First-principles data

| formula | symmetry | theory | result | observed |
|---|---|---|---|---|
| rubidium tetrachlorocuprate(II) | No. 64 | vdW-DF3-opt2 | B_0 18 GPa | - |
| SiB6 | Pm-3m | r2SCAN | formation energy per atom 0.5 eV atom⁻¹ | SiB6 (phase not stated): formation enthalpy -117 kJ/mol, or -0.173 eV/atom |